Calculations on hexagonal Ga3NiSc3Ge2 (No. 189) with DFT-PBEsol (remark: without LO-TO splitting) yield a highest-frequency Γ mode without LO–TO splitting of 270 cm^-1.
Calculations on a substitutional O impurity at the F site (site 3 of 4) in monoclinic Y2SrF8 (No. 5) (1 in 24) with DFT-HSE06 yield a lattice parameter a of 13.17 Å, a cell length b of 4.240 Å, a c-axis length of 5.598 Å, a mean dopant-site bond length (CN = 2) of 2.317 Å and an atomic volume change ΔΩ/Ω_0 of 0.469 %.